formula & symmetry & method & c44 [GPa] & Poisson's ratio (Hill) & longitudinal sound speed in the polycrystalline material [km s⁻¹] & isotropic aggregate VS [km s⁻¹] & Debye temperature derived from elastic moduli [K] \\
\hline
Pt2MnTa & I4/mmm & PET-OMat-S (machine-learned potential) & 130.8 & 0.271 & 4.488 & 2.515 & 336.0 \\